Formula	Space group	Case	Method	Remark	Isotropic ⁴⁷Ti hyperfine coupling a [MHz]	Axial ⁴⁷Ti hyperfine coupling b (A∥ = a + 2b) [MHz]	Quadrupole coupling eQVzz/h of ⁴⁷Ti [MHz]	Net spin on the atom (in its Voronoi cell) [electrons]
rutile TiO2	P42/mnm	Al on Ti's site next to Mg on Ti's site, charge 0, spin 1/2, about C1 symmetry, nucleus: Ti with 6 O at 1.79 to 2.23 Å, 2.23 Å from the atom with the most spin	DD-PBE0 on HSE06 geometries	a lower, rearranged state exists	0.78	-0.13	-45.5	-0.004